Within rev-vdW-DF2, CH₂CHCH adsorbate on Al/Cu-terminated η2-CuAl(001) slab (axes b < c < a) is found to have a shortest interfacial C–Al bond, adsorbate C to surface Al of 2.02 Å, an adsorbate C–H bond length of 1.10 Å and a longest C-C bond length in the adsorbate of 1.44 Å. adsorbed CH₃CCHCCH₃ on θ-CuAl₂(101) with mixed Al/Cu termination was studied in rev-vdW-DF2 (remark: the surface itself rearranges), where its shortest interfacial C–Al bond, adsorbate C to surface Al equals 2.01 Å, its shortest interfacial C–Cu bond, adsorbate C to surface Cu equals 2.13 Å and its longest C-C bond length in the adsorbate equals 1.54 Å.